- [Bi(H2PO4)(OH)(H2O)4]+ in aqueous media, pentagonal pyramidal, singlet, ligand bound by 1 phosphoryl O, protonated at phosphoryl O ×2; ligand, in any protonation state: phosphate: ωB97M-V/SMD//B3LYP-D4 with no outer waters Wiberg bond order from Bi to the ligand's phosphoryl O 0.37, WBI of the Bi–O(hydroxide) bond 0.66, smallest Wiberg bond order among the Bi–OH2 bonds 0.18, Bi–H₂O Wiberg bond order (highest value) 0.25